| compound | space group | system | theory | remark | result |
|---|---|---|---|---|---|
| ordered Hf0.5Zr0.5O2 | Pc | H_i center, polar orthorhombic phase, Hf and Zr in alternate (001) planes, charge +1, C1 symmetry, local vibrational mode: the highest of 3, mainly a stretch of O-H | r²SCAN | - | fraction of the mode's kinetic energy localized on the defect's H atom 0.94; modal KE fraction (O neighbour, 0.97 Å from defect H) 0.06 |
| gallium mononitride (GaN) | - | (B_Ga–H_i) defect complex, charge +1, Cs symmetry, local vibrational mode: the 12th highest of 13, in a phonon gap | r²SCAN | - | KE(N)/KE(mode) for N at 1.52 Å from defect B (maximum over 3 such atoms) 0.25; fraction of the mode's kinetic energy on an N atom 1.52 Å from the defect's B (2nd largest fraction among 3 such atoms) 0.25; fraction of the mode's kinetic energy localized on the defect's B atom 0.20; fraction of the mode's kinetic energy on an N atom 1.52 Å from the defect's B (3rd largest fraction among 3 such atoms) 0.08 |
| theta-Al2O3 | C2/m | F on O's site next to interstitial H, charge 0, at a 3-fold site of O, C1 symmetry, local vibrational mode: the highest of 3, mainly a stretch of Al-H | r²SCAN | - | fraction of the mode's kinetic energy localized on the defect's H atom 0.98 |
| alpha-quartz silicon(IV) oxide | P3221 | (H_i–O_i) defect complex, charge 0, C1 symmetry, local vibrational mode: the highest of 2, mainly a stretch of O-H | r²SCAN | - | fraction of the mode's kinetic energy localized on the defect's H atom 0.94; fraction of the mode's kinetic energy localized on the defect's O atom 0.06; angle between the c axis and the displacement of the defect H atom 78 ° |
| elemental silicon (Si) | - | (C_Si–Zn_Si) defect complex, charge 0, C3v symmetry, local vibrational mode: the 2nd highest of 2 | r²SCAN | another spin is lower in r2SCAN; less sure, as it changed much in a smaller cell | fraction of the mode's kinetic energy localized on the defect's C atom 0.74; higher of the kinetic energy distribution (KED) fractions for the 2 silicon atoms 1.95 Å from the defect's carbon 0.05; squared amplitude of the normalised mass-weighted eigenvector on a Si atom 1.95 Å from the defect C, smaller of 2 such values 0.04; mode KE fraction on one Si (1.96 Å from defect C) 0.04; angle of the mode eigenvector to a ⟨111⟩ axis at the defect's carbon atom 2 ° |
| monoclinic hafnium dioxide | - | (Si_Hf–Si_Hf) defect complex, charge 0, C1 symmetry, local vibrational mode: the 2nd highest of 2, mainly a stretch of O-Si | r²SCAN | may lie within the host's longitudinal optical band | modal KE fraction (O neighbour, 1.66 Å from defect Si) 0.51; fraction of the mode's kinetic energy on the defect Si atom that is closer to its nearest O 0.29; modal KE fraction (O neighbour, 1.67 Å from defect Si) 0.03; modal KE fraction (O neighbour, 1.71 Å from defect Si) 0.03 |
| β-trisilicon tetranitride | - | (Ti_Si–H_i) defect complex, charge +1, C1 symmetry, local vibrational mode: the highest of 4, mainly a stretch of N-H | r²SCAN | - | fraction of the mode's kinetic energy localized on the defect's H atom 0.93; modal KE fraction (N neighbour, 1.07 Å from defect H) 0.07; angle between the c axis and the displacement of the defect H atom 6 ° |
| carbon (C) | Fd-3m | (C_i–C_i) defect complex, charge +1, C2h symmetry, local vibrational mode: the 3rd highest of 5 found about its light atoms, shared by the defect's C and C | r²SCAN | the defect has a further local mode, which wasn't calculated | fractional contribution of one of the defect's two carbon atoms to the kinetic energy of the mode 0.36; mode kinetic energy fraction on the second of the defect's two C atoms 0.36; fraction of the mode's kinetic energy on one C atom 1.33 Å from the defect C (largest among 4 such atoms) 0.07; fraction of the mode's kinetic energy on one C atom 1.33 Å from the defect C (2nd largest among 4 such atoms) 0.07; fraction of the mode's kinetic energy on one C atom 1.33 Å from the defect C (3rd largest among 4 such atoms) 0.06; E_k(atom)/E_k(mode) for C at 1.33 Å from the defect C (rank 4 of 4 such atoms by decreasing share) 0.06 |